Calculated properties

1. Si, nitrogen-oxygen pair (N_i–O_i), charge -1, atom: N with 3 Si at 1.72 to 1.76 Å, part of the defect: r2SCAN ΔSCF (remark: such values missed their lab check; one k-point can split like atoms by about 0.3 eV) N 1s core-level binding energy shift relative to substitutional N on the Si site in charge state -1 -0.41 eV, N 1s BE shift due to initial-state effects, relative to the N-on-Si defect at q = -1 -0.85 eV, final-state contribution to the N 1s core-level shift relative to N on the Si site in charge state -1 0.44 eV
2. CsCl-type AlNi, vanadium atom occupying a nickel lattice site: PBEsol (remark: not checked against measurements) change in defect formation energy at -1.5% volumetric strain under hydrostatic deformation 98 meV, change in defect formation energy at +1.5% volumetric strain under hydrostatic deformation -95 meV, change in defect formation energy at -2% biaxial strain in the (001) plane 52 meV, change in defect formation energy at +2% biaxial strain in the (001) plane -131 meV, change in defect formation energy at -1% strain under uniaxial stress along [100] 9 meV, change in defect formation energy at +1% strain under uniaxial stress along [100] -17 meV
3. gas-phase ion-pair formation e⁻ + AlH2(OMe) → AlH2⁺ + OCH3⁻ + e⁻: CCSD(T)//ωB97X-D3(BJ) (remark: not checked against measurements) reaction threshold energy from thermochemistry at 0 K 10.57 eV
4. amorphous SiO2 with 4.1 OH per nm², band of the bend of OH bonded to Hf and Si (one mode per cell) at the reacting site before the step O-H* + O-HfCl3* → (O)2HfCl2* + HCl (earlier: HfCl4 binds at O-H and loses Cl as HCl), 1.5 nm² cell: r2SCAN+rVV10 (remark: such values missed their lab check in r2SCAN+rVV10; one small patch, and a learned potential made the glass) vibrational frequency in the harmonic approximation 1212 cm^-1, harmonic frequency ω of the deuterated analog (D for H) 930 cm^-1